Computed values

triclinic RbNbBr₂Cl₄ (space group P1̄) was studied in PBEsol, where its heat of formation equals -1.4 eV per atom.

Within r2SCAN, ThTiO4 (space group I41/amd) is found to have a heat of formation of -3.7 eV per atom.

orthorhombic yttrium thorium cobalt carbide (Y₃ThCoC₃) (space group Imm2) was studied in r2SCAN, where its heat of formation equals -0.4 eV per atom.

trigonal potassium barium bismuth oxide (KBa₂Bi₃O₉) (space group P3̄m1) was studied in HSE06, where its heat of formation equals -1.6 eV per atom.

tetragonal Cs₂AsCl₅ (space group I4mm) was studied in r²SCAN+rVV10, where its heat of formation equals -1.7 eV per atom.

orthorhombic ordered SrZnSb₀.₅As₁.₅ (space group Imm2) was studied in r²SCAN+rVV10, where its heat of formation equals -0.8 eV per atom.

tetragonal rubidium iridium arsenide (RbIr₂As₂) (space group I4/mmm) was studied in r2SCAN, where its heat of formation equals -0.5 eV per atom.

Within vdW-DF3-opt2, tetragonal potassium fluoride (KF₃) (space group I4/mcm) is found to have a heat of formation of -1.6 eV per atom.

Within r2SCAN, antiperovskite La3InN (space group Pm-3m) is found to have a heat of formation of -1.0 eV per atom.

Within r2SCAN, tetragonal thorium molybdenum carbide (Th₂MoC₂) (space group I4/mmm) is found to have a heat of formation of -0.2 eV per atom.

Within r²SCAN+rVV10, monoclinic Pb₂OF₂ (space group C2/c) is found to have a heat of formation of -2.0 eV per atom.

Within r²SCAN+rVV10, cubic barium zinc chloride (Ba₂ZnCl₆) (space group Fm3̄m) is found to have a heat of formation of -2.5 eV per atom.

Within r2SCAN, monoclinic potassium cyanamide (space group C2/m) is found to have a heat of formation of -0.6 eV per atom.

Within r2SCAN, orthorhombic cesium lead fluoride (Cs₅Pb₃F₁₁) (space group Ima2) is found to have a heat of formation of -2.7 eV per atom.

Within r2SCAN, cubic Ra-Sr compound RaSr (space group Pm3̄m) is found to have a heat of formation of 0.0 eV per atom.

Within r²SCAN+rVV10, AgAlCl4 (space group I-42m) is found to have a heat of formation of -1.5 eV per atom.